Simulation summary

Crystal & Space group & Case & Functional & Work function φ [eV] \\
\hline
(210) Al$_{4}$ZnNi surface & P4/nbm & spin-restricted & r²SCAN & 4.28 \\
Hf2ZrTi2N5 & I4/mmm & (001) surface & r²SCAN & 2.05 \\
(210) Ga$_{2}$Ni surface & Fm$\bar{3}$m & spin-restricted & GGA-PBEsol & 4.30 \\
(10$\bar{1}$0) MoVTi$_{2}$C$_{4}$ surface & P6$_{3}$/mmc & - & r²SCAN & 3.89 \\
(102) Tc$_{2}$ReSi surface & P4/mmm & - & r²SCAN & 4.81 \\
Cu4Zn3As2 & I4/mmm & (001) surface & r2SCAN+D4 & 4.64 \\
(211) CsCl-type AgLi surface & - & - & r²SCAN & 3.21 \\
(191) In$_{2}$Cu$_{2}$Pd$_{5}$ surface & Cmmm & - & r²SCAN & 4.67 \\